{"compound": "PtAg₃", "system": "(112̄0)-oriented film, roughly 8 Å in thickness, a {110} face of the cubic parent, outermost silver substituted with gold", "method": "PBEsol", "remark": "doubtful", "density of states within about 0.2 eV of the Fermi level [states/eV per atom]": 0.429}
{"compound": "Zn3Sn2SiO9", "space_group": "C2", "method": "HSE06", "energy of formation [eV/atom]": -1.7}
{"compound": "(110) CrMn₂C surface", "space_group": "Cmcm, #63", "system": "thickness t = 10.1 Å", "method": "PBEsol", "remark": "doubtful", "work function [eV]": 4.3}
{"compound": "HgGeSb₂", "space_group": "I4̄2d, #122", "method": "r2SCAN+D3(BJ)-ATM+SOC", "remark": "doubtful: it includes the strain energy of another functional's geometry", "energy of formation [eV/atom]": 0.1}
{"compound": "(100) PdPtGe surface", "space_group": "P4/nmm, #129", "system": "thickness t = 9.6 Å", "method": "r2SCAN", "work function [eV]": 4.9}
{"compound": "Sn₂TiO₄", "space_group": "P4₂/mbc, #135", "system": "Ga incorporated on the Sn sublattice, 1 of 8 replaced", "method": "HSE06", "lattice constant a [Å]": 8.484, "lattice constant c [Å]": 5.915, "mean distance from the doped site to its 3 nearest neighbours [Å]": 1.908, "change in volume per atom [%]": -1.322}
{"compound": "Ga₃AlAs₃Sb", "space_group": "Cm, #8", "method": "r2SCAN", "lattice constant a [Å]": 7.086, "lattice constant b [Å]": 4.095, "lattice constant c [Å]": 13.60, "density [g/cm³]": 4.978, "mean distance to the nearest neighbour [Å]": 2.475, "mean distance from Al to its 4 nearest neighbours [Å]": 2.532}
{"compound": "silicon(II) sulfide", "space_group": "Cmc2₁, #36", "system": "nanosheet, 2L", "method": "MS-B86bl", "electron affinity [eV]": 4.4}
{"compound": "Sc₂Pt₈As", "space_group": "P4/mmm, #123", "method": "HSE06", "density of states within about 0.4 eV of the Fermi level [states/eV per atom]": 0.332}
{"compound": "BaPdSn₃", "space_group": "I4mm, #107", "system": "neutral Sn vacancy (8-fold site), 25 atoms/cell", "method": "PBEsol", "density of states within about 0.4 eV of the Fermi level [states/eV per atom]": 0.408}
{"compound": "(101̄0) YPd₂Sn surface", "space_group": "P6₃/mmc, #194", "system": "thickness t = 7.8 Å", "method": "r2SCAN", "mean distance to the nearest neighbour [Å]": 2.721, "distance between the film's outermost nuclei [Å]": 6.218, "shortest distance between two atoms [Å]": 2.637}
{"compound": "BeZn₄S₅", "space_group": "R3m, #160", "method": "r2SCAN+D3(BJ)-ATM", "remark": "doubtful: it includes the strain energy of another functional's geometry", "energy of formation [eV/atom]": -1.0}